{"compound": "Mo", "space_group": "Im-3m", "system": "Cr on Mo's site at the 1/2⟨111⟩ 71° mixed dislocation, Burgers vector 1/2⟨111⟩, line along ⟨111⟩, glide plane (110), one defect per 8.1 Å of line", "method": "PBEsol", "distance between Cr and its closest neighboring atom at the core [Å]": 2.36, "Löwdin Q(Cr), core site [e]": 0.28, "distance of the lowest-energy site from the dislocation core centre [Å]": 1.3, "excess Voronoi volume of the lowest-energy site, evaluated in the undecorated dislocation core [%]": -3.4}